First-principles data

| formula | symmetry | theory | hyperbolic bandwidth [eV] | average interband ε₂ between 800 and 2500 nm |
|---|---|---|---|---|
| Y2PdAgGa4 | Amm2, No. 38 | r²SCAN | 0.00 | 35 |
| Sc3Mg3Pd2Pt | P-62m, No. 189 | r²SCAN | 0.00 | 43 |
| Y4BiSe2 | Cmcm, No. 63 | r²SCAN+rVV10 | 0.00 | 29 |
| Pd2IrTe4 | C2/m, No. 12 | r²SCAN | 0.00 | 45 |